Calculated properties

HSE06 hybrid DFT run on ordered ZnSe₀.₂₅S₀.₇₅ in P4̄3m, #215, interstitial Si atom, an ordered alloy (remark: a lower state may be missing; the host's gap may be too narrow; this method missed its lab check) finished: (0/+2) transition level above the valence band = 1.60 eV, (0/+2) transition level below the conduction band = 1.43 eV
unimolecular rate theory on ωB97M(2)//PBE0-D3(BJ) run on gaseous cyclo[C(CH2CH3)(SiCl3)CHCHCHCH], 10 Pa in 100 Pa of N2 (remark: the same calculation in ωB97M-V missed its lab check on main-group rates; faster routes may be missing) finished: lg(k_upper / s⁻¹) at 400 °C, one-step unimolecular decomposition, sum over channels = -2.7
r2SCAN meta-GGA run on zirconium in P6₃/mmc, #194, solute Ga atoms (remark: this method missed its lab check on differences between solutes) finished: equilibrium vacancy-mechanism diffusion activation energy Q, measured from its lowest-energy site = 3.19 eV
r2SCAN molecular dynamics run on fluorinated monoclinic HfO2(-111), with 18.3 F per nm², then modified (O replaced by 2 F: 2.3 per nm²), recoil ejection of HfF4 from the surface, kick along the outward normal to the group HfF4 as a whole with ligands that it shared with its neighbours, which has 3 Hf-F and 2 F-Hf bonds to the surface and whose Hf lies 1.52 Å below the highest atom, 1.31 nm² cell at 0 K, one trajectory after a recoil of 10.42 eV (remark: may be off, as the trajectory didn't conserve energy well) finished: HfF₄ displacement along the outward normal at t = 20.04 fs = 0.55 Å, HfF₄ displacement along the outward normal at t = 41.04 fs = 1.04 Å, HfF₄ displacement along the outward normal at t = 65.04 fs = 1.52 Å, HfF₄ displacement along the outward normal at t = 98.04 fs = 2.04 Å, HfF₄ displacement along the outward normal at t = 142.74 fs = 2.52 Å, HfF₄ displacement along the outward normal at t = 211.75 fs = 3.00 Å
r2SCAN+rVV10 run on α-cristobalite SiO2(101) with 4.9 single silanols per nm², band of the O-H stretch of hydrogen-bonded OH bonded to Hf (mixed with the O-H stretch of weakly hydrogen-bonded OH bonded to Si; one mode per cell) at the reacting site after the step O-HfBr3* + H2O → O-HfBr2(OH)* + HBr (earlier: HfBr4 binds at O-H and loses Br as HBr), 1.6 nm² cell (remark: not checked against measurements; the product may have lower forms) finished: IR intensity per cell from the dynamic dipole normal to the surface = 38 km/mol
HSE06 on r2SCAN+rVV10 geometries run on antipolar orthorhombic (Pbca) HfO2 with Ti on 12.5% of the cation sites, clamped to the polar phase's (111) plane at -2% biaxial strain, in its own lowest orientation, one quasi-random Hf28Ti4O64 cell (remark: not checked against measurements) finished: ΔE_HOMO relative to the polar Pca2_1 film, aligned at the anions = -0.13 eV, conduction-band-minimum shift from the polar Pca21 film's value, anion-aligned = -0.10 eV
HSE06 hybrid DFT run on near-interfacial O_i defect in an a-HfO₂/a-InGaZnO₄ stack, 1.1 Å into the amorphous InGaZnO4 from interface 1, bonded to 1 Hf + 1 O + 1 Zn at charge +2, bonded to 2 In + 1 Zn at charge -2 (remark: one site in one model; includes a wider rearrangement of the stack; the defect moves or rebonds away from this site; not converged with the cell's size; this method missed its lab check; includes rebonding) finished: configuration coordinate displacement ΔQ for the +2/-1 transition = 42.7 amu^½ Å
r2SCAN on HSE06 geometries run on tetragonal SrTiO3 in I4/mcm, Mn on Ti's site, charge -2, spin 5/2, about Ci symmetry, nucleus: O with 1 Ti at 1.81 Å, 1 Mn at 2.08 Å and 4 Sr at 2.66 to 2.85 Å, 2.08 Å from the atom with the most spin, mean of 6 alike (remark: some of the distortion may be the host's own; the sign means little, as η is near 1) finished: CQ(¹⁷O) = -0.41 MHz
r2SCAN on HSE06 geometries run on 4H-carborundum in P6₃mc, #186, C self-interstitial adjacent to vanadium on the Si site, 4H polytype, charge 0, spin 1/2, on the quasi-cubic site of Si, about Cs symmetry, nucleus: V with 5 C at 1.87 to 2.04 Å, part of the defect and with the most spin finished: integrated spin magnetization in the atom's Voronoi volume = 0.607 electrons
r2SCAN+rVV10 + transition-state theory with a kT/h prefactor run on vacant O site near the junction of SiO₂ with the (001) surface of Si, 1.3 Å into the amorphous SiO2 from interface 1, total charge 0, reaction: Si-Si + HF → Si-F + H-Si (remark: one path at one site in one model; not checked against measurements) finished: log10 of the forward rate constant (s⁻¹) from the ZPE-corrected barrier at 125 °C = -4.0, log10 of the forward rate constant (s⁻¹) from the ZPE-corrected barrier at 400 °C = 3.2, log10 k_−1 (k_−1 in s⁻¹, reverse step, ZPE-corrected) at 125 °C = -22.8, log10 k_−1 (k_−1 in s⁻¹, reverse step, ZPE-corrected) at 400 °C = -8.0
optB88-vdW//rev-vdW-DF2 run on the reaction SiH3N(CH3)2* → SiH2N(CH3)2* + H* on Si-terminated tetragonal WSi2(112) precovered with 18.5 W per nm², 1.24 nm² cell (remark: the same calculation in rev-vdW-DF2 missed its lab check on clean surfaces' barriers; the saddle has no imaginary mode on a rigid slab; the layer is metastable; it binds differently on the clean surface) finished: ΔΔE_TS (covered − clean, each vs. gas phase) = -2.72 eV
HSE06 hybrid DFT run on diamond cubic Si in Fd-3m, Al on Si's site next to Bi on Si's site, in its lowest form at each charge finished: formation energy relative to the unstrained crystal at -1.5% hydrostatic volume strain, defect charge 0 = 181 meV, formation energy relative to the unstrained crystal at +1.5% hydrostatic volume strain, defect charge 0 = -177 meV, formation energy shift for q = 0 under -2% in-plane biaxial strain on (001), energetically preferred orientation = 296 meV, formation energy shift for q = 0 under +2% in-plane biaxial strain on (001), energetically preferred orientation = -303 meV, change in defect formation energy at -1% strain under uniaxial stress along [110] for charge state 0, most favorable orientation = 65 meV, change in defect formation energy at +1% strain under uniaxial stress along [110] for charge state 0, most favorable orientation = -75 meV
PBEsol + non-self-consistent spin-orbit coupling on rescaled r2SCAN geometries run on zirconium disilicide in Cmcm, #63, freestanding 0.55-nm-thick (001)-oriented thin film, 3 atomic layers, 300 K, current along [100] (remark: not checked against measurements) finished: ballistic Landauer conductance per width = 5.21 G₀/nm, specific ballistic conductance Gb/A = 0.741 ×10¹⁵ S/m², area-normalized ballistic conductance relative to bulk = 2.18, conductivity relative to bulk at the same constant relaxation time = 1.89
PBE0-D3(BJ)//ωB97X-D3(BJ) run on the gas-phase ligand exchange SiH2ClCH3 + BH3 → SiH3Cl + BH2CH3 (remark: not checked against measurements) finished: singlet TS enthalpy relative to isolated reactants (T = 298 K) = 30.6 kJ/mol
transition-state theory on RPBE//r2SCAN+rVV10 run on Ru(10-10) with 1.1 O per nm² on its terrace, etch step *Ru + *O → RuO(g) (the Ru is an adatom, and takes O from the terrace), 0.92 nm² cell (remark: not checked against measurements; a structure isn't fully relaxed; its electronic state is in doubt; r2SCAN+rVV10's magnetism here may be an artefact; the products lie above the transition state) finished: log10 k for crossing the barrier at 25 °C (k in s⁻¹) = -0.6, log10 k for crossing the barrier at 250 °C (k in s⁻¹) = 5.2, log10 k for crossing the barrier at 600 °C (k in s⁻¹) = 8.4
HSE06 ΔSCF on r2SCAN+rVV10 geometries run on hydroxylated wurtzite ZnO(0001) (5.6 bridging OH/nm²), surface Zn atom (bonded to 3 O, and to N of the adsorbate; 1.3 Å below the adsorbate-free surface's top heavy atom) beside reacted trisilylamine (split into H8NSi3 (on O and Zn) and H (on Zn)), coverage 0.92 per nm² (remark: its lab check passed, but had no case like this; the slab has an unscreened polarization field; the slab's own field lowers the top's lines by roughly 0.2 eV against the substrate's; its calibration, in a metal, may not carry over; other products may be lower) finished: Zn 2p3/2 core ionization energy (relative to the vacuum level of the surface with no adsorbate, calibrated using one experimental peak) = 1024.49 eV